| compound | symmetry | theory | result |
|---|---|---|---|
| LaBa$_2$AsO$_6$ | Fm$\bar{3}$m, No. 225 | SevenNet-0 (machine-learned potential) | bulk modulus 130 GPa |
| CsFeV2O7 | P2/c | DFT (r2SCAN) | largest spin moment on one atom 4.090 μB |